DFT results

[DFT (r2SCAN)] amorphous In-Ga-Zn oxide (In:Ga:Zn = 1:4:1), In atom (with a share of the trapped electrons; neighbours O at 2.15, 2.18, 2.22 and 2.24 Å; nearest metal Zn at 2.84 Å; 1.71 Å from the defect) at an O vacancy (charge 0; the missing O was bonded to 1 In, 1 Ga and 2 Zn; nearest metals Zn at 1.7 Å, In at 1.7 Å, Zn at 1.8 Å, Ga at 2.4 Å and Ga at 3.6 Å) (remark: such values missed their lab check, which had only other elements; a learned potential made the glass): indium-115 quadrupolar coupling C_Q = 159 MHz, EFG asymmetry parameter η = 0.47
[DFT (r2SCAN)] amorphous indium-zinc oxide (1:2 In:Zn), In atom (with a share of the trapped electrons; neighbours O at 2.14, 2.15, 2.19 and 2.43 Å; nearest metal Zn at 2.61 Å; 1.64 Å from the defect) at an O vacancy (charge 0; the missing O was bonded to 1 In and 3 Zn; nearest metals Zn at 1.6 Å, In at 1.6 Å, Zn at 2.2 Å, Zn at 2.8 Å and In at 3.3 Å) (remark: such values missed their lab check, which had only other elements; a learned potential made the glass; it may ionize in a larger cell): indium-115 quadrupolar coupling C_Q = -234 MHz, EFG asymmetry parameter η = 0.54
[DFT (r2SCAN)] non-crystalline In2O3, In atom (bonded to 5 O at 2.08 to 2.36 Å), non-defective cell, melt-quench realization 7 (remark: such values missed their lab check, which had only other elements; a learned potential made the glass): indium-115 quadrupolar coupling C_Q = 235 MHz, EFG asymmetry parameter η = 0.77
[HSE06 on r²SCAN geometries] amorphous 3:1:1 indium-gallium-zinc oxide, In atom (bonded to 6 O at 2.11 to 2.36 Å), non-defective cell, melt-quench realization 5 (remark: such values missed their lab check, which had only other elements; a learned potential made the glass; the sign means little, as η is near 1): indium-115 quadrupolar coupling C_Q = 166 MHz
[DFT (r2SCAN)] amorphous 2:1:2 indium-gallium-zinc oxide, In atom (with a share of the trapped electrons; neighbours O at 2.02, 2.06 and 2.16 Å; nearest metal Zn at 2.70 Å; 1.62 Å from the defect) at an O vacancy (charge 0; the missing O was bonded to 1 In, 1 Ga and 1 Zn; nearest metals Ga at 1.6 Å, In at 1.6 Å, Zn at 2.0 Å, In at 3.3 Å and Zn at 3.4 Å) (remark: such values missed their lab check, which had only other elements; a learned potential made the glass; the sign means little, as η is near 1): indium-115 quadrupolar coupling C_Q = 263 MHz, EFG asymmetry parameter η = 0.93
[LAK on r²SCAN geometries] amorphous indium-zinc oxide (5:1 In:Zn), In atom (bonded to 6 O; 3.82 Å from the defect) at an O vacancy holding one H (charge +1; as H on metal; the missing O was bonded to 3 In; nearest metals In at 2.1 Å, In at 2.3 Å, In at 2.4 Å, Zn at 3.1 Å and In at 3.8 Å) (remark: such values missed their lab check, which had only other elements; a learned potential made the glass): indium-115 quadrupolar coupling C_Q = 117 MHz
[LAK on r²SCAN geometries] amorphous indium-gallium oxide (3:1 In:Ga), In atom (with a share of the trapped electrons; neighbours O at 2.08, 2.12, 2.17, 2.26 and 2.28 Å; nearest metal In at 2.71 Å; 2.68 Å from the defect) at interstitial H (charge -1; as a hydroxyl; nearest metals In at 2.4 Å, Ga at 2.6 Å, In at 2.6 Å, In at 2.7 Å and In at 2.8 Å) (remark: such values missed their lab check, which had only other elements; a learned potential made the glass; it may ionize in a larger cell; metals trap two of the electrons, and in HSE06 such forms are almost never as stable as charge +1): indium-115 quadrupolar coupling C_Q = -209 MHz, EFG asymmetry parameter η = 0.28
[HSE06 on r²SCAN geometries] amorphous In-Ga-Zn oxide (In:Ga:Zn = 2:1:3), In atom (bonded to 6 O; 3.98 Å from the defect) at an O vacancy (charge +2; the missing O was bonded to 3 In and 1 Ga; nearest metals In at 2.2 Å, In at 2.3 Å, In at 2.5 Å, Ga at 2.6 Å and Ga at 3.1 Å) (remark: such values missed their lab check, which had only other elements; a learned potential made the glass): indium-115 quadrupolar coupling C_Q = 206 MHz
[LAK on r²SCAN geometries] amorphous In-Zn oxide (In:Zn = 1:3), In atom (bonded to 6 O; 3.32 Å from the defect) at an O vacancy holding one H (charge -1; as H on metal; the missing O was bonded to 1 In and 3 Zn; nearest metals In at 1.7 Å, Zn at 1.9 Å, Zn at 2.0 Å, Zn at 2.2 Å and Zn at 3.1 Å) (remark: such values missed their lab check, which had only other elements; a learned potential made the glass; it may ionize in a larger cell; metals trap two of the electrons, and in HSE06 such forms are almost never as stable as charge +1): indium-115 quadrupolar coupling C_Q = 135 MHz
[DFT (r2SCAN)] amorphous 5:1:6 indium-gallium-zinc oxide, In atom (bonded to 5 O at 2.07 to 2.28 Å), non-defective cell, melt-quench realization 6 (remark: such values missed their lab check, which had only other elements; a learned potential made the glass): indium-115 quadrupolar coupling C_Q = 284 MHz, EFG asymmetry parameter η = 0.87
[HSE06 on r²SCAN geometries] amorphous 10:1:1 indium-gallium-zinc oxide, In atom (bonded to 4 O; to 5 O without the defect; 2.52 Å from the defect) at an O vacancy holding one H (charge -1; as H on metal; the missing O was bonded to 4 In; nearest metals In at 2.0 Å, In at 2.5 Å, In at 2.5 Å, Ga at 2.7 Å and In at 3.2 Å) (remark: such values missed their lab check, which had only other elements; a learned potential made the glass; it may ionize in a larger cell; metals trap two of the electrons, and in HSE06 such forms are almost never as stable as charge +1; includes a lasting rearrangement of the glass; the sign means little, as η is near 1): indium-115 quadrupolar coupling C_Q = 251 MHz
[HSE06 on r²SCAN geometries] amorphous 4:1:1 indium-gallium-zinc oxide, In atom (bonded to 6 O at 2.12 to 2.41 Å), non-defective cell, melt-quench realization 7 (remark: such values missed their lab check, which had only other elements; a learned potential made the glass): indium-115 quadrupolar coupling C_Q = 144 MHz
[DFT (r2SCAN)] amorphous indium-gallium oxide (1:2 In:Ga), In atom (bonded to 5 O at 2.05 to 2.16 Å), non-defective cell, melt-quench realization 6 (remark: such values missed their lab check, which had only other elements; a learned potential made the glass): indium-115 quadrupolar coupling C_Q = 81 MHz, EFG asymmetry parameter η = 0.73
[LAK on r²SCAN geometries] amorphous 2:3:1 indium-gallium-zinc oxide, In atom (bonded to 6 O; 2.61 Å from the defect) at interstitial H (charge +1; as a hydroxyl; nearest metals Ga at 2.3 Å, In at 2.6 Å, In at 2.7 Å, In at 2.9 Å and In at 2.9 Å) (remark: such values missed their lab check, which had only other elements; a learned potential made the glass; the sign means little, as η is near 1): indium-115 quadrupolar coupling C_Q = 129 MHz
[HSE06 on r²SCAN geometries] amorphous indium-gallium oxide (1:5 In:Ga), In atom (bonded to 6 O at 2.08 to 2.34 Å), non-defective cell, melt-quench realization 8 (remark: such values missed their lab check, which had only other elements; a learned potential made the glass): indium-115 quadrupolar coupling C_Q = 247 MHz
[LAK on r²SCAN geometries] amorphous indium-gallium oxide (1:1 In:Ga), In atom (bonded to 5 O; 3.78 Å from the defect) at interstitial H (charge -1; as a hydroxyl; nearest metals Ga at 2.3 Å, Ga at 2.6 Å, In at 2.6 Å, Ga at 2.7 Å and In at 2.7 Å) (remark: such values missed their lab check, which had only other elements; a learned potential made the glass; metals trap two of the electrons, and in HSE06 such forms are almost never as stable as charge +1; includes a lasting rearrangement of the glass): indium-115 quadrupolar coupling C_Q = 186 MHz
[HSE06 on r²SCAN geometries] amorphous 4:2:3 indium-gallium-zinc oxide, In atom (bonded to 5 O; to 6 O without the defect; 2.45 Å from the defect) at an O vacancy with one H 2.2 Å away (charge -1; as H on metal; the missing O was bonded to 1 In, 1 Ga and 2 Zn; the metals nearest to the vacant site are Zn at 1.4 Å, Ga at 1.5 Å, Zn at 2.0 Å, In at 2.4 Å and Zn at 3.4 Å) (remark: such values missed their lab check, which had only other elements; a learned potential made the glass; it may ionize in a larger cell; metals trap two of the electrons, and in HSE06 such forms are almost never as stable as charge +1; the sign means little, as η is near 1): indium-115 quadrupolar coupling C_Q = 286 MHz
[LAK on r²SCAN geometries] amorphous In-Zn oxide (In:Zn = 2:1), In atom (bonded to 5 O; to 6 O without the defect; 2.37 Å from the defect) at an O vacancy holding one H (charge +1; as H on metal; the missing O was bonded to 4 In; nearest metals In at 2.1 Å, In at 2.2 Å, In at 2.4 Å, In at 2.8 Å and Zn at 3.7 Å) (remark: such values missed their lab check, which had only other elements; a learned potential made the glass; the structure isn't a minimum in HSE06): indium-115 quadrupolar coupling C_Q = -157 MHz
[HSE06 on r²SCAN geometries] amorphous indium-gallium oxide (2:1 In:Ga), In atom (bonded to 6 O; 3.26 Å from the defect) at an O vacancy with one H 4.1 Å away (charge -1; as H on metal; the missing O was bonded to 1 In and 2 Ga; the metals nearest to the vacant site are In at 1.6 Å, In at 1.6 Å, In at 2.9 Å, In at 3.2 Å and Ga at 3.5 Å) (remark: such values missed their lab check, which had only other elements; a learned potential made the glass; metals trap two of the electrons, and in HSE06 such forms are almost never as stable as charge +1): indium-115 quadrupolar coupling C_Q = 254 MHz
[DFT (r2SCAN)] amorphous 3:2:1 indium-gallium-zinc oxide, In atom (bonded to 6 O at 2.15 to 2.32 Å), non-defective cell, melt-quench realization 3 (remark: such values missed their lab check, which had only other elements; a learned potential made the glass): indium-115 quadrupolar coupling C_Q = 116 MHz, EFG asymmetry parameter η = 0.55